Computed values

amorphous mixed oxide of indium, gallium and zinc in the atomic proportions 1:2:1, Ga atom (bonded to 4 O at 1.83 to 1.96 Å), pristine structure from quench run 8
functional: HSE06 on r²SCAN geometries
remark: such values missed their lab check; a learned potential made the glass
⁷¹Ga quadrupolar coupling constant C_Q: -15.9 MHz

the transition state of the gas-phase protolysis Pt(MeCp)(CH3)Cl2 + HCl → Pt(MeCp)Cl3 + CH4, singlet path, step 2 of 2
functional: ωB97X-D3(BJ)
length of the Pt–C bond that is cleaved in the reaction: 2.89 Å
platinum-carbon bond order from Mayer analysis for the bond that the reaction breaks: 0.20
length of the H–Cl bond that is cleaved in the reaction: 2.60 Å
hydrogen-chlorine bond order from Mayer analysis for the bond that the reaction breaks: 0.02
Pt-Cl bond distance (bond that forms during the reaction): 3.62 Å
Mayer bond order (MBO) of the Pt–Cl bond created during the reaction: 0.17

silicon (Si), complex formed by a F interstitial defect and S at a substitutional site, spin-1/2 center with charge 0, near-Cs symmetry
functional: DD-PBE0 on HSE06 geometries
remark: probably depends on the cell's size; sensitive to the k-mesh
net unpaired spin on all fluorine atoms combined: 0.02 electrons
net unpaired spin on all sulfur atoms combined: 0.03 electrons
net unpaired spin on all silicon atoms combined: 0.95 electrons

otherwise clean Si0.25Ge0.75(001)-2×1, band of the Si-H stretch of SiH bonded to two Ge and Si (2 modes per cell) at the reacting site before the step H* + H* → H2(g) (at the two atoms of one dimer (Si-H and Si-H)), in-plane cell area of 2.5 nm²
functional: PBEsol
remark: not checked against measurements
infrared band strength per cell for out-of-plane polarisation: 25 km/mol